Relaxed structures from a DFT study of interstitial O near the interface of amorphous Al2O3 on monolayer MoS2

They can include metastable forms and reference structures, such as a clean host or a free molecule. Learned potentials proposed many of the starting structures, and made any amorphous part.

A periodic cell (Al60H8Mo16O95S32, charge -2), relaxed in r2SCAN+rVV10:
211
Lattice="12.6898 0 0 0 10.9897 0 0 0 19.6064" pbc="T T T"
S 3.707 1.581 1.501
S 6.883 1.583 1.513
S 10.049 1.581 1.527
S 2.11 4.329 1.512
S 5.295 4.328 1.506
S 8.465 4.33 1.518
S 11.637 4.332 1.515
S 0.525 7.082 1.5
S 3.716 7.072 1.496
S 6.881 7.076 1.516
S 10.041 7.088 1.524
S 2.125 9.82 1.513
S 5.3 9.821 1.504
S 8.466 9.824 1.525
S 11.597 9.821 1.547
S 0.502 1.597 1.58
Mo 2.123 0.671 3.064
Mo 5.292 0.664 3.063
Mo 8.459 0.666 3.082
Mo 11.623 0.661 3.099
Mo 0.529 3.434 3.099
Mo 3.706 3.414 3.065
Mo 6.876 3.413 3.075
Mo 10.053 3.421 3.08
Mo 2.122 6.169 3.055
Mo 5.292 6.155 3.068
Mo 8.463 6.159 3.078
Mo 11.636 6.167 3.067
Mo 0.519 8.907 3.064
Mo 3.72 8.899 3.06
Mo 6.878 8.91 3.076
Mo 10.038 8.91 3.104
S 0.536 1.586 4.646
S 3.711 1.579 4.613
S 6.868 1.582 4.635
S 10.041 1.591 4.643
S 5.287 4.324 4.63
S 8.461 4.326 4.64
S 2.131 4.353 4.627
S 11.632 4.355 4.629
S 0.538 7.078 4.622
S 3.707 7.073 4.622
S 6.872 7.075 4.633
S 10.05 7.07 4.641
S 2.121 9.808 4.586
S 5.288 9.826 4.626
S 8.449 9.83 4.653
S 11.639 9.817 4.653
H 2.307 10.682 6.516
H 8.369 7.033 6.827
H 3.345 2.377 7.282
H 9.376 2.431 7.303
O 2.356 2.649 7.285
O 11.319 3.646 7.431
O 2.386 10.874 7.465
O 4.823 2.128 7.736
O 11.641 6.634 7.735
O 10.499 9.197 7.726
O 8.551 6.929 7.772
O 0.642 8.917 7.822
O 12.4 0.686 7.877
O 9.64 1.786 7.968
O 6.692 4.603 8.018
O 3.857 4.835 8.087
O 1.07 5.385 8.065
O 5.094 10.04 8.107
Al 1.431 1.34 8.152
Al 11.999 4.97 8.249
O 2.716 7.628 8.231
Al 0.707 7.163 8.297
Al 10.236 7.598 8.282
Al 11.936 9.952 8.273
Al 11.481 2.195 8.364
Al 5.279 3.687 8.414
Al 2.182 4.061 8.445
Al 2.286 9.346 8.429
O 5.666 7.17 8.494
Al 5.392 0.701 8.589
Al 7.15 6.112 8.648
Al 3.986 6.491 8.697
O 0.557 2.803 9.033
O 6.966 1.291 9.147
Al 5.705 8.829 9.181
Al 8.682 1.579 9.459
O 2.36 1.186 9.627
O 11.657 4.972 10.004
O 10.144 7.248 9.974
O 0.263 7.387 10.009
O 11.005 2.107 10.126
O 2.574 3.79 10.148
O 12.044 9.97 10.052
O 9.469 0.173 10.172
O 5.269 3.493 10.218
O 7.018 9.395 10.18
O 2.153 9.715 10.152
O 4.931 0.596 10.382
O 3.74 6.223 10.442
O 7.593 6.248 10.36
O 4.676 8.693 10.616
Al 1.523 2.402 10.656
O 8.137 2.74 10.688
Al 3.182 0.226 10.834
Al 6.306 2.017 10.849
Al 11.294 0.38 10.885
Al 11.663 3.525 10.982
Al 11.619 6.573 10.968
Al 0.604 8.891 10.959
Al 3.923 4.512 11.065
Al 8.328 10.183 11.054
O 0.269 0.975 11.414
Al 8.958 7.227 11.376
Al 3.475 7.698 11.469
Al 5.671 10.039 11.57
Al 6.838 5.683 11.843
O 9.24 8.916 11.814
O 7.111 0.278 11.896
O 0.487 3.337 11.9
O 1.836 7.99 12.04
O 2.641 1.728 12.119
Al 8.865 3.253 12.187
O 10.265 6.388 12.229
O 3.891 10.365 12.248
O 10.516 3.798 12.255
O 5.27 5.072 12.33
O 12.106 8.422 12.36
O 12.674 5.852 12.479
O 10.673 10.891 12.511
O 5.964 2.338 12.604
O 7.663 4.386 12.732
O 2.874 4.538 12.662
O 7.733 6.879 12.785
Al 0.759 1.636 12.985
O 6.209 9.142 13.017
O 4.118 7.252 13.074
Al 10.585 9.164 13.116
O 8.826 1.847 13.215
Al 1.022 4.515 13.315
Al 10.978 5.273 13.408
Al 0.729 7.361 13.37
Al 7.094 1.249 13.602
Al 3.222 2.76 13.61
Al 4.079 5.555 13.695
Al 3.116 10.903 13.688
Al 10.267 1.048 13.753
Al 6.178 3.762 13.78
O 1.37 0.112 13.867
Al 4.893 8.539 13.98
O 11.932 1.583 14.082
O 1.509 2.898 14.151
Al 8.082 5.884 14.214
O 4.442 3.817 14.424
O 12.077 4.279 14.447
O 9.242 8.882 14.379
O 3.822 1.294 14.472
O 9.544 4.883 14.463
O 1.399 5.807 14.589
Al 7.434 9.188 14.686
O 3.672 9.601 14.716
O 6.534 5.286 14.793
O 11.551 6.858 14.767
O 1.314 8.326 14.782
O 11.602 9.675 14.75
O 6.866 10.927 14.769
O 6.949 2.588 14.867
Al 0.083 10.945 15.077
O 9.726 0.41 15.255
O 5.979 8.218 15.303
O 3.896 5.992 15.396
Al 12.307 2.781 15.513
O 8.396 6.648 15.839
Al 12.502 5.526 15.872
Al 12.479 8.325 15.89
Al 10.126 6.945 16.009
Al 2.45 9.322 15.983
Al 9.835 9.725 15.994
Al 3.967 1.291 16.241
Al 9.682 4.285 16.166
Al 2.349 6.528 16.237
O 0.258 1.272 16.283
O 10.554 2.751 16.268
Al 4.138 4.417 16.292
O 8.086 9.636 16.466
O 0.76 9.849 16.523
Al 6.833 2.727 16.638
O 3.237 2.843 16.567
Al 6.879 5.511 16.619
Al 6.88 10.964 16.635
O 0.377 3.961 16.666
O 10.794 8.377 16.744
O 5.591 1.285 16.849
Al 9.659 1.314 16.752
O 10.812 5.486 16.756
O 0.618 6.893 16.777
O 2.883 0.028 16.889
O 8.112 4.141 16.904
O 3.33 8.035 16.852
Al 5.213 8.016 16.9
O 5.692 4.082 16.993
O 7.98 1.403 17.205
Al 1.886 3.583 17.402
O 2.744 5.115 17.369
Al 1.236 0.462 17.525
O 5.628 9.721 17.49
O 6.037 6.691 17.58
O 10.384 10.939 17.585
H 4.873 10.208 17.843
H 11.196 10.87 18.107
O 1.617 2.131 18.441
H 0.239 9.887 18.847
O 0.364 10.838 18.928
H 1.017 2.153 19.2

A periodic cell (Al60H8Mo16O95S32, charge +1, net moment 1 μB), relaxed in HSE06+D3(BJ):
211
Lattice="12.6898 0 0 0 10.9897 0 0 0 19.6064" pbc="T T T"
S 3.685 1.688 1.601
S 6.858 1.685 1.606
S 10.026 1.683 1.619
S 2.089 4.429 1.627
S 5.269 4.426 1.604
S 8.444 4.428 1.609
S 11.62 4.431 1.612
S 0.512 7.177 1.595
S 3.693 7.166 1.596
S 6.858 7.173 1.61
S 10.021 7.185 1.609
S 2.106 9.919 1.612
S 5.279 9.923 1.6
S 8.443 9.925 1.612
S 11.583 9.924 1.629
S 0.486 1.7 1.671
Mo 2.103 0.773 3.141
Mo 5.269 0.767 3.139
Mo 3.685 3.514 3.149
Mo 6.855 3.514 3.147
Mo 2.102 6.267 3.14
Mo 5.27 6.253 3.144
Mo 8.443 6.258 3.145
Mo 11.616 6.268 3.137
Mo 0.498 9.003 3.137
Mo 3.699 8.995 3.133
Mo 6.86 9.01 3.146
Mo 8.437 0.765 3.15
Mo 11.602 0.761 3.167
Mo 0.508 3.533 3.18
Mo 10.031 3.522 3.152
Mo 10.018 9.01 3.163
S 2.099 9.906 4.636
S 0.511 1.682 4.695
S 3.687 1.678 4.671
S 6.848 1.682 4.686
S 10.018 1.689 4.688
S 2.109 4.449 4.694
S 5.269 4.425 4.685
S 8.441 4.428 4.689
S 11.608 4.462 4.681
S 0.513 7.178 4.676
S 3.689 7.173 4.68
S 6.855 7.176 4.681
S 10.03 7.174 4.681
S 5.27 9.925 4.677
S 8.434 9.927 4.697
S 11.616 9.916 4.693
H 2.099 10.783 6.576
H 8.277 6.966 6.77
H 9.082 2.165 7.198
H 3.173 2.277 7.394
O 2.191 2.587 7.433
O 11.325 3.438 7.41
O 2.254 10.911 7.521
O 10.513 9.112 7.646
O 11.599 6.534 7.674
O 8.48 6.858 7.708
O 12.311 0.612 7.836
O 4.609 2.013 7.804
O 0.716 8.85 7.793
O 9.4 1.665 7.954
O 1.012 5.294 8.022
O 6.614 4.512 8.054
O 3.844 4.77 8.058
Al 11.949 4.853 8.117
Al 11.215 1.96 8.248
Al 0.719 7.098 8.237
O 2.689 7.492 8.175
Al 10.19 7.517 8.169
Al 11.976 9.832 8.154
Al 1.269 1.289 8.296
Al 2.495 9.284 8.339
Al 5.211 3.568 8.41
Al 2.201 4.081 8.409
O 4.526 9.835 8.365
Al 7.094 6.045 8.609
O 5.591 7.112 8.569
Al 5.04 0.561 8.682
Al 3.936 6.399 8.709
O 6.68 1.07 9.121
O 0.446 2.719 9.316
Al 8.364 1.367 9.371
Al 5.478 8.7 9.355
O 2.174 1.028 9.806
O 11.528 4.796 9.853
O 10.078 7.211 9.882
O 0.198 7.276 9.948
O 11.954 9.896 9.954
O 10.958 1.757 10.052
O 2.616 3.837 10.112
O 2.223 9.467 10.09
O 9.18 10.97 10.102
O 5.18 3.358 10.204
O 6.815 9.334 10.243
O 7.579 6.196 10.304
O 4.733 0.476 10.491
O 3.674 6.18 10.473
O 7.954 2.53 10.629
Al 10.879 0.075 10.707
Al 1.726 2.487 10.679
Al 11.761 3.247 10.664
Al 11.493 6.388 10.732
Al 6.101 1.891 10.877
O 4.606 8.562 10.882
Al 0.535 8.797 10.866
Al 3.021 10.953 10.942
Al 3.989 4.497 11.097
Al 8.114 10.055 11.129
Al 8.928 7.138 11.305
Al 3.361 7.556 11.597
O 0.202 0.512 11.699
Al 5.545 9.941 11.726
O 1.006 10.485 11.718
Al 6.828 5.626 11.776
O 9.151 8.84 11.831
O 0.44 3.051 11.873
O 6.956 0.197 11.969
Al 8.792 3.103 12.041
O 10.519 3.489 12.004
O 10.212 6.181 12.071
O 1.694 7.882 12.094
O 2.588 1.726 12.197
O 12.549 5.614 12.208
O 11.959 8.317 12.243
O 5.3 5 12.26
O 3.83 10.304 12.443
O 10.571 10.827 12.456
O 5.794 2.298 12.628
O 2.836 4.402 12.602
O 7.677 4.31 12.65
O 7.739 6.801 12.724
Al 0.867 1.639 13.083
Al 0.971 4.412 13.109
Al 10.906 4.899 13.067
Al 0.401 7.117 13.085
Al 10.554 9.107 13.061
O 8.778 1.782 13.179
O 6.167 9.037 13.162
O 3.951 7.157 13.29
Al 7.025 1.27 13.614
Al 3.249 2.757 13.624
Al 10.302 1.068 13.675
Al 6.064 3.85 13.677
Al 3.19 10.886 13.917
O 1.48 0.184 13.993
Al 3.335 5.63 13.998
O 11.993 1.571 14.057
Al 8.101 5.736 14.085
O 1.504 5.88 14.115
Al 4.862 8.416 14.141
O 1.512 2.939 14.194
O 12.146 4.325 14.291
O 9.608 4.781 14.286
O 4.316 3.964 14.463
O 9.42 8.671 14.454
O 12.027 7.126 14.618
O 3.816 1.357 14.654
Al 7.434 9.163 14.739
O 6.843 2.64 14.8
O 6.547 5.275 14.772
O 11.723 9.728 14.768
O 6.901 10.923 14.78
O 3.645 9.529 14.948
O 9.793 0.429 15.182
Al 0.216 10.95 15.154
Al 12.504 2.85 15.436
O 5.987 8.258 15.466
Al 0.013 5.643 15.646
O 8.463 6.567 15.689
Al 10.119 7.129 15.718
O 3.595 5.913 15.786
Al 12.513 8.37 15.929
Al 9.859 4.367 16.022
Al 9.967 9.795 16
O 10.744 2.832 16.209
Al 4.379 4.388 16.243
O 1.086 9.632 16.201
O 0.392 1.314 16.303
Al 4.063 1.482 16.422
O 10.977 5.675 16.378
O 8.198 9.646 16.399
O 0.617 4.131 16.488
Al 2.826 9.565 16.506
Al 7.024 0.044 16.624
Al 6.992 2.776 16.567
Al 7.064 5.53 16.563
O 0.923 7.01 16.561
Al 9.824 1.391 16.657
O 10.878 8.373 16.701
O 3.321 3.057 16.793
O 8.296 4.149 16.768
O 5.715 1.347 16.89
O 5.873 4.115 17.011
O 8.137 1.451 17.095
Al 2.592 6.653 17.085
O 2.949 0.252 17.168
Al 5.524 8.097 17.156
O 3.586 8.173 17.304
O 10.546 10.974 17.439
Al 1.936 3.858 17.606
O 6.283 6.672 17.627
Al 1.315 0.836 17.703
O 5.907 9.801 17.66
H 11.283 10.827 18.054
O 2.592 5.326 18.17
H 5.465 10.206 18.409
O 1.516 2.407 18.567
O 0.322 10.845 18.694
H 0.625 10.145 19.266
H 1.047 2.412 19.417

A periodic cell (Al60H8Mo16O95S32), relaxed in HSE06+D3(BJ):
211
Lattice="12.6898 0 0 0 10.9897 0 0 0 19.6064" pbc="T T T"
S 3.678 1.694 1.584
S 6.85 1.69 1.589
S 10.017 1.689 1.601
S 2.08 4.434 1.612
S 5.26 4.431 1.587
S 8.435 4.433 1.592
S 11.612 4.435 1.596
S 0.503 7.18 1.575
S 3.683 7.172 1.579
S 6.849 7.18 1.593
S 10.012 7.191 1.591
S 2.1 9.924 1.591
S 5.27 9.928 1.584
S 8.434 9.931 1.595
S 11.574 9.93 1.608
S 0.478 1.709 1.656
Mo 2.094 0.778 3.123
Mo 5.261 0.773 3.122
Mo 8.429 0.771 3.134
Mo 11.594 0.767 3.147
Mo 3.676 3.519 3.133
Mo 6.846 3.519 3.131
Mo 10.023 3.526 3.135
Mo 2.093 6.273 3.123
Mo 5.261 6.259 3.126
Mo 8.434 6.263 3.128
Mo 11.608 6.273 3.119
Mo 0.489 9.009 3.113
Mo 3.69 9.001 3.117
Mo 6.851 9.016 3.13
Mo 10.011 9.016 3.145
Mo 0.5 3.539 3.167
S 2.086 9.911 4.614
S 0.503 1.685 4.679
S 3.679 1.682 4.655
S 6.84 1.687 4.669
S 10.012 1.693 4.671
S 5.26 4.431 4.67
S 8.432 4.432 4.672
S 2.101 4.455 4.68
S 11.598 4.468 4.666
S 0.504 7.186 4.657
S 3.68 7.178 4.662
S 6.844 7.181 4.664
S 10.023 7.18 4.663
S 5.261 9.931 4.661
S 8.426 9.933 4.681
S 11.609 9.922 4.674
H 2.112 10.653 6.576
H 8.339 6.846 6.735
H 9.189 2.327 7.287
H 3.226 2.249 7.374
O 2.243 2.548 7.388
O 11.35 3.467 7.403
O 2.327 10.842 7.498
O 10.561 9.101 7.621
O 11.637 6.548 7.671
O 8.523 6.773 7.678
O 12.358 0.602 7.831
O 4.648 1.95 7.827
O 0.772 8.858 7.845
O 9.468 1.714 7.972
O 6.615 4.452 8.021
O 3.823 4.698 8.102
Al 11.976 4.874 8.129
O 1.038 5.285 8.061
O 2.717 7.44 8.089
Al 1.343 1.236 8.245
Al 10.208 7.514 8.153
Al 12.01 9.821 8.179
Al 11.321 1.998 8.279
Al 0.763 7.102 8.274
Al 5.208 3.522 8.428
Al 2.608 9.223 8.353
O 4.587 9.774 8.366
Al 2.153 3.994 8.465
O 5.596 7.034 8.53
Al 7.103 5.989 8.576
Al 5.06 0.503 8.729
Al 3.937 6.349 8.688
O 6.714 1.036 9.16
O 0.519 2.721 9.228
Al 5.629 8.646 9.307
Al 8.418 1.378 9.373
O 2.241 0.967 9.742
O 7.177 9.148 9.795
O 11.556 4.835 9.863
O 10.083 7.205 9.86
O 0.223 7.314 9.978
O 11.984 9.896 9.962
O 9.305 0.05 10.125
O 11.031 1.832 10.069
O 2.467 9.227 10.142
O 5.189 3.336 10.22
O 2.603 3.758 10.162
O 7.588 6.111 10.274
O 4.724 0.406 10.538
O 3.652 6.222 10.459
O 7.977 2.553 10.61
Al 1.682 2.373 10.684
Al 11.752 3.318 10.715
Al 11.041 0.158 10.761
Al 11.507 6.444 10.75
Al 6.139 1.863 10.86
O 4.882 8.545 10.909
Al 0.558 8.858 10.935
Al 8.145 10.006 10.917
Al 2.917 10.875 10.969
Al 3.949 4.509 11.092
Al 8.885 7.124 11.242
Al 3.353 7.739 11.471
O 0.284 0.666 11.553
O 1.134 10.514 11.629
Al 6.797 5.607 11.749
O 6.982 0.099 11.83
O 9.11 8.824 11.771
Al 5.486 10.014 11.813
O 0.435 3.097 11.867
Al 8.789 3.114 12.034
O 10.501 3.542 12.015
O 10.185 6.226 12.072
O 1.689 7.907 12.141
O 2.587 1.713 12.222
O 12.523 5.646 12.229
O 11.933 8.312 12.247
O 5.278 4.973 12.254
O 3.775 10.213 12.465
O 10.634 10.796 12.48
O 5.885 2.244 12.616
O 7.667 4.314 12.649
O 2.807 4.428 12.617
O 7.691 6.806 12.681
Al 10.461 9.059 12.943
Al 0.81 1.586 13.054
O 8.8 1.762 13.142
Al 0.952 4.424 13.104
Al 10.889 4.948 13.073
Al 0.401 7.146 13.107
O 3.945 7.206 13.231
O 6.158 9.094 13.214
Al 7.082 1.285 13.624
Al 3.188 2.76 13.633
Al 10.311 1.034 13.681
Al 6.063 3.836 13.661
Al 3.32 5.687 13.936
Al 3.129 10.879 13.912
O 1.434 0.181 14.035
O 11.967 1.59 14.086
Al 8.076 5.761 14.058
O 1.484 5.896 14.13
Al 4.833 8.427 14.141
O 1.462 2.931 14.188
O 12.125 4.358 14.297
O 9.587 4.813 14.284
O 4.323 3.931 14.435
O 9.444 8.676 14.423
O 3.791 1.346 14.641
O 12.032 7.179 14.645
Al 7.413 9.181 14.729
O 6.88 2.658 14.799
O 6.531 5.283 14.761
O 6.916 10.952 14.776
O 3.62 9.542 14.968
O 11.706 9.791 14.956
Al 0.218 0.001 15.232
O 9.752 0.459 15.193
Al 12.509 2.878 15.421
O 5.966 8.27 15.472
Al 0.013 5.677 15.639
O 3.603 5.93 15.74
O 8.44 6.602 15.661
Al 10.108 7.155 15.702
Al 9.856 4.39 16.012
Al 12.496 8.407 15.99
Al 10.002 9.816 15.983
O 10.741 2.86 16.219
Al 4.386 4.398 16.187
O 0.408 1.369 16.343
O 1.091 9.668 16.319
Al 4.066 1.495 16.399
O 10.967 5.7 16.368
O 8.209 9.658 16.376
O 0.618 4.163 16.484
Al 7.061 5.553 16.545
Al 2.84 9.586 16.537
Al 7.041 0.063 16.618
Al 6.993 2.8 16.565
O 0.929 7.037 16.579
Al 9.816 1.422 16.658
O 10.841 8.363 16.748
O 3.323 3.073 16.761
O 8.293 4.179 16.769
O 5.718 1.363 16.871
O 5.865 4.135 16.995
O 8.131 1.478 17.115
Al 2.608 6.665 17.057
O 2.974 0.276 17.195
Al 5.534 8.112 17.162
O 3.603 8.182 17.316
O 10.537 0.028 17.459
Al 1.949 3.878 17.58
O 6.298 6.689 17.634
Al 1.338 0.859 17.726
O 5.928 9.819 17.665
O 2.615 5.342 18.146
H 11.278 10.907 18.071
H 5.466 10.238 18.394
O 1.549 2.441 18.575
O 0.357 10.923 18.791
H 0.54 10.015 19.017
H 1.081 2.46 19.424

A periodic cell (Al60H8Mo16O95S32, charge -1, net moment 1 μB), relaxed in HSE06+D3(BJ):
211
Lattice="12.6898 0 0 0 10.9897 0 0 0 19.6064" pbc="T T T"
S 3.64 1.589 1.546
S 0.465 7.078 1.531
S 3.647 7.073 1.542
S 0.442 1.607 1.615
S 6.811 1.588 1.551
S 9.98 1.586 1.559
S 2.042 4.326 1.569
S 5.221 4.33 1.551
S 8.394 4.332 1.553
S 11.574 4.332 1.551
S 6.809 7.078 1.557
S 9.972 7.09 1.552
S 2.064 9.822 1.551
S 5.228 9.824 1.55
S 8.394 9.828 1.558
S 11.534 9.827 1.568
Mo 2.056 0.674 3.084
Mo 5.223 0.67 3.086
Mo 8.391 0.67 3.095
Mo 11.557 0.664 3.106
Mo 0.461 3.437 3.124
Mo 3.637 3.416 3.095
Mo 6.807 3.417 3.093
Mo 9.985 3.424 3.092
Mo 2.054 6.169 3.079
Mo 5.222 6.157 3.092
Mo 8.395 6.162 3.091
Mo 11.569 6.17 3.076
Mo 0.452 8.908 3.07
Mo 3.649 8.9 3.085
Mo 6.812 8.913 3.095
Mo 9.973 8.914 3.108
S 0.466 1.585 4.64
S 3.641 1.579 4.617
S 6.803 1.585 4.631
S 9.976 1.592 4.631
S 5.221 4.327 4.633
S 8.396 4.33 4.633
S 2.059 4.355 4.637
S 11.559 4.365 4.622
S 0.466 7.084 4.613
S 3.636 7.074 4.627
S 6.808 7.078 4.63
S 9.986 7.076 4.625
S 2.041 9.808 4.579
S 5.222 9.829 4.628
S 8.389 9.832 4.643
S 11.573 9.82 4.635
H 1.986 10.586 6.55
H 8.339 6.954 6.786
H 3.28 2.332 7.278
H 9.27 2.395 7.279
O 2.31 2.619 7.299
O 11.363 3.558 7.366
O 2.313 10.872 7.412
O 11.655 6.585 7.668
O 8.523 6.885 7.729
O 10.568 9.14 7.663
O 12.386 0.642 7.848
O 4.761 2.034 7.765
O 0.762 8.896 7.837
O 9.55 1.776 7.955
O 6.64 4.567 8.042
O 3.847 4.767 8.101
Al 12.012 4.92 8.149
O 1.08 5.344 8.054
Al 1.408 1.294 8.166
Al 10.248 7.55 8.2
Al 12.011 9.879 8.221
Al 11.422 2.111 8.296
Al 0.77 7.145 8.277
O 2.74 7.568 8.3
Al 5.249 3.601 8.416
O 4.579 9.907 8.41
Al 2.176 4.017 8.46
Al 2.524 9.367 8.455
Al 7.121 6.084 8.633
O 5.618 7.142 8.562
Al 5.179 0.62 8.707
Al 3.963 6.398 8.745
O 0.546 2.749 9.068
O 6.84 1.123 9.154
Al 8.556 1.471 9.407
Al 5.531 8.735 9.352
O 2.395 1.12 9.626
O 11.582 4.878 9.885
O 10.097 7.207 9.894
O 0.197 7.325 9.951
O 12.035 9.913 10.002
O 9.386 0.112 10.14
O 10.992 1.991 10.055
O 5.235 3.364 10.201
O 2.59 3.745 10.155
O 6.887 9.392 10.208
O 2.159 9.677 10.194
O 7.58 6.226 10.336
O 4.864 0.528 10.51
O 3.746 6.135 10.493
Al 1.553 2.351 10.615
O 8.047 2.632 10.658
Al 11.293 0.316 10.819
Al 11.674 3.418 10.835
Al 11.531 6.468 10.805
Al 3.108 0.151 10.934
Al 6.228 1.931 10.875
O 4.656 8.568 10.864
Al 0.597 8.827 10.872
Al 8.243 10.154 11.037
Al 3.979 4.43 11.098
Al 8.928 7.186 11.315
O 0.278 0.886 11.369
Al 3.446 7.527 11.593
Al 5.614 9.997 11.702
O 0.46 3.245 11.818
Al 6.832 5.659 11.82
O 9.187 8.881 11.757
O 7.062 0.228 11.957
O 1.771 7.838 11.952
O 2.616 1.678 12.135
Al 8.824 3.181 12.114
O 10.507 3.669 12.132
O 10.225 6.307 12.133
O 5.317 4.977 12.277
O 12.56 5.731 12.285
O 12.06 8.405 12.292
O 3.873 10.343 12.399
O 10.665 10.874 12.458
O 5.892 2.32 12.622
O 2.862 4.389 12.623
O 7.708 4.375 12.718
O 7.736 6.852 12.754
Al 0.788 1.536 12.915
Al 10.547 9.153 12.998
Al 0.972 4.428 13.099
O 6.175 9.084 13.141
O 8.822 1.831 13.214
Al 10.958 5.107 13.207
Al 0.544 7.23 13.163
O 3.992 7.146 13.296
Al 7.076 1.291 13.613
Al 3.201 2.735 13.598
Al 10.306 1.05 13.695
Al 6.088 3.863 13.693
O 1.414 0.051 13.837
Al 3.149 10.864 13.855
O 11.993 1.541 14.042
Al 3.357 5.61 14.001
O 1.468 2.856 14.111
Al 8.127 5.812 14.139
Al 4.88 8.448 14.115
O 1.53 5.826 14.15
O 12.157 4.308 14.33
O 9.316 8.885 14.337
O 9.638 4.865 14.391
O 4.335 3.915 14.463
O 1.23 8.271 14.509
O 3.752 1.331 14.626
O 11.752 6.907 14.682
Al 7.469 9.207 14.686
O 6.872 2.659 14.818
O 6.574 5.304 14.813
O 11.704 9.712 14.772
O 6.908 10.955 14.777
O 3.677 9.562 14.925
Al 0.175 10.974 15.068
O 9.798 0.417 15.201
Al 12.549 2.809 15.378
O 6.011 8.258 15.428
Al 12.67 5.566 15.71
O 8.519 6.63 15.746
O 3.617 5.869 15.793
Al 12.563 8.371 15.792
Al 10.252 6.945 15.863
Al 9.941 9.735 15.939
Al 9.871 4.286 16.085
O 0.411 1.295 16.237
O 10.75 2.765 16.209
Al 4.393 4.34 16.233
Al 4.053 1.429 16.388
Al 2.782 9.518 16.436
O 8.181 9.652 16.416
O 0.649 4.056 16.48
O 1.009 9.807 16.453
Al 7.023 0.039 16.615
Al 6.99 2.774 16.583
Al 7.077 5.543 16.59
O 11.002 5.516 16.619
O 0.886 6.964 16.577
Al 9.818 1.345 16.675
O 10.902 8.352 16.668
O 3.351 3.011 16.787
O 8.294 4.149 16.813
O 5.709 1.342 16.872
O 5.88 4.119 17.036
O 8.129 1.45 17.116
Al 2.573 6.588 17.062
Al 5.515 8.099 17.104
O 3.002 0.183 17.15
O 3.556 8.132 17.247
O 10.515 10.943 17.481
Al 1.27 0.596 17.59
Al 1.944 3.741 17.603
O 6.28 6.694 17.636
O 5.876 9.801 17.637
H 11.263 10.856 18.087
O 2.554 5.252 18.155
H 5.279 10.259 18.23
O 1.523 2.231 18.483
H 0.288 9.897 18.822
O 0.329 10.851 18.856
H 1.027 2.217 19.313
